First-principles data

CuPt-ordered InGaSb2 (R3m), (11-20) surface, 4.5 Å film
functional: DFT-PBE
average nearest-neighbor distance: 2.700 Å
slab thickness d between the centres of the outermost atoms: 3.075 Å
minimum atomic pair distance r$_{min}$: 2.647 Å